First-principles data

## Ru_i in amorphous Sc2O3, Fermi level in the centre of the gap
DD-PBE0 on r2SCAN geometries results
remark: not checked against measurements; a learned potential made the glass
thermodynamically stable charge state: 2 e

## Co atom added to borophosphosilicate glass (3 B : 2 P : 14 Si), Fermi level in the centre of the gap
DFT-r2SCAN results
remark: not checked against measurements; the glass is a bond-switching model
thermodynamically stable charge state: 1 e

## zinc(II) sulfide (F-43m), P_S at the S core of the 30° Shockley partial dislocation, Burgers vector 1/6⟨112⟩, line along ⟨110⟩, glide plane (111), core structure: glide set, unreconstructed, one defect per 15.2 Å of line
HSE06 on r2SCAN geometries results
remark: not checked against measurements
equilibrium charge state q at the dislocation core for E_F = E_VBM + E_g/2: 1 e
most stable charge state in the bulk with the Fermi level at mid-gap: -1 e
+1/0 charge-state transition energy in the bulk crystal, away from the dislocation, referenced to the bulk valence band edge: 0.04 eV
0/-1 charge-state transition energy in the bulk crystal, away from the dislocation, referenced to the bulk valence band edge: 0.80 eV

## an extra Y atom in amorphous SiBCN with 8% H, Fermi level at mid-gap
HSE06 on r2SCAN geometries results
remark: not checked against measurements; the glass is a bond-switching model; the cell was lower at charge 0, which isn't counted; the guest binds to a flaw of the glass in some cells
thermodynamically stable charge state: 1 e